Q: What does r2SCAN give for migration of the ruthenium interstitial in hexagonal Zr in No. 194?
A: The transition-state ruthenium magnetic moment is 0.0 Bohr magnetons, the relaxation volume ΔV_rel at the transition state is 15.5 Å3 and the shortest Ru–Zr separation in the transition-state geometry is 2.46 Å.

Q: What does RPBE on rescaled PBEsol geometries give for the solute Ru on the (111) surface of Cu in Fm-3m (unreconstructed, with the A step (close-packed, with a square microfacet), on the vicinal (557) surface with terraces 12.4 Å wide, one Ru per 7.6 Å of step, with Ru in place of a top-layer Cu atom at the step's foot)?
A: The Ru site moment, m(Ru) is 0.0 Bohr magnetons.